Formula, Symmetry, System, Theory, Remark, Calculated band gap [eV], lab value
wurtzite Si0.5Ge0.5, No. 186, -, DFT (PBE), -, 0.45, "Si0.5Ge0.5 (alloy, amorphous): optical gap 1.43 eV (film, hydrogenated a-Si,Ge:H, about 50 at.% Ge, magnetron sputtered, Tauc plot)"
Sc2Ni2Sn, P4/mbm, "(100) surface, 10.7 Å film", LDA (VWN), -, 0.00, -
ZrNi4As2, No. 136, -, DFT (PBE), -, 0.00, -
cubic BaZrO3, No. 221, -, DFT (PBEsol), -, 3.15, band gap 5.3 eV (cubic perovskite)
CaMg2Bi2, No. 164, -, DFT (PBEsol), -, 0.50, -
monoclinic CaC2-II(010) surface, -, 6.1 Å slab, r2SCAN meta-GGA, -, 2.19, -
YSc2N3, Immm, -, DFT (PBE), doubtful: the gap is so narrow that the bands may be crossed or inverted, 0.05, -
Sr2Cu6P5, No. 139, -, r2SCAN+D4+SOC, -, 0.00, -
InI, No. 63, -, DFT (PBEsol), -, 0.88, -
GaAlAsP, Pmc21, -, GW (G0W0@PBE), -, 2.00, -
ordered PbS0.8Te0.2(110) surface, No. 87, 20.1 Å slab, AM05, doubtful, 0.00, -
NaAuO2(100) surface, No. 12, 8.9 Å slab, PBE0@PBE, -, 3.36, -
Ge2Sc2Te5, No. 164, -, DFT (PBE), -, 0.71, -
ordered Ge0.25Si0.75(110) surface, No. 31, "hydrogen-terminated film, 10.4 Å thick", HSE06@PBE, -, 1.95, -
LaYAl2O6, P4/mmm, -, r2SCAN+D3(BJ)-ATM, -, 3.69, -
SnPtSe4, C2/m, "sheet, 2 layers", PBE+D3(BJ), -, 0.56, -